Simulation summary

OsAl (Pm-3m), dissolved K, rich limits set by the pure elements or spontaneous vacancies, ignoring other compounds by r²SCAN (remark: this method missed its lab check; this route is in doubt) => activation energy for Os-vacancy-mediated diffusion at equilibrium under Os-rich conditions, referenced to the most stable site 3.87 eV, Q (V_Os mechanism, equilibrium, Al-rich, from the most stable site) 2.99 eV